First-principles data

RbScTe2 (R-3m, no. 166) was studied in TASK, where its conduction-band effective mass equals 0.81 m₀.

Within GGA-PBEsol, Ga2GeTe (I-42d, no. 122) (remark: doubtful: the gap is so narrow that the bands may be inverted) is found to have a conduction-band effective mass of 0.02 m₀.

Within SOGGA, LiYS2 (P-3m1) is found to have a conduction-band effective mass of 0.53 m₀.

Li2HgSiSe2Te2 (Fmm2, no. 42) was studied in GGA-PBEsol (remark: doubtful), where its conduction-band effective mass equals 0.18 m₀.

Within r²SCAN+D3(BJ)-ATM, Zn2Sb2O7 (C2/m, no. 12) is found to have a conduction-band effective mass of 0.29 m₀.

Within MS2, YBiO2I2 (P4mm) is found to have a conduction-band effective mass of 0.26 m₀.

Rb4AgH5 (R-3m) was studied in BLYP, where its conduction-band effective mass equals 0.50 m₀.

Cd6S3SeTe2 (P3m1, no. 156) was studied in r²SCAN, where its conduction-band effective mass equals 0.10 m₀.